ZrMo2O8 [C2/m, No. 12] / r2SCAN+D3(BJ) (remark: without LO-TO splitting) / ω_max(Γ) 998 cm⁻¹
SnCd3Se2Te2 [R3m, No. 160], cell parameters taken from SnGe3Se2Te2 / r²SCAN / density of states within about 0.2 eV of the Fermi energy 0.148 states/eV per atom
Al3BP3As [Pmm2, No. 25], biaxial ε∥ = +1.5%, (001) plane / GGA-PBEsol / total energy per atom referenced to zero strain 3.772 meV per atom / mean in-plane normal stress in the tension-positive convention 2.140 GPa
Hf2ZrAgN [P4/mmm, No. 123] / r²SCAN / ρλ along the c-axis 14.68 10⁻¹⁶ Ω m²
WCrB2 [Amm2] / HSE / density of states within about 0.2 eV of the Fermi energy 0.354 states/eV per atom / average band velocity magnitude at EF 5.920 10⁵ m/s
TiIrCoGe [I-4m2, No. 119], ε_[001] = +2%, uniaxial / SG4 / total energy per atom referenced to zero strain 4.001 meV per atom / uniaxial tensile stress (negative in compression) 5.072 GPa
Ge2BiInTe5 [Cm, No. 8] / GGA-PBEsol / E_f -0.11 eV per atom
NaPbTlBr6 [P312] / SevenNet-l3i5+D3(BJ) (machine-learned potential) / G_VRH 6.24 GPa / polycrystalline Young's modulus (Hill) 17.04 GPa / single-crystal elastic constant C11 31.45 GPa / single-crystal elastic constant C12 19.67 GPa / single-crystal elastic constant C13 15.91 GPa / single-crystal elastic constant C33 26.57 GPa
YRu2GeAs [I4mm, No. 107] / r²SCAN / volume 17.5 Å^3/atom
AgInSe2 [R-3m, No. 166], ε_[1-100] = +0.75%, uniaxial / HSE (remark: doubtful) / calculated direct gap Eg,dir 0.991 eV; vs experiment: unstrained AgInSe2 (I-42d): band gap = 1.23 eV (approximate)
BaSrCdMoO6 [F-43m, No. 216] / vdW-DF-C09 / calculated direct gap Eg,dir 2.395 eV
Ni2GaAl [P4/mmm, No. 123] / HSE / calculated band gap 0.00 eV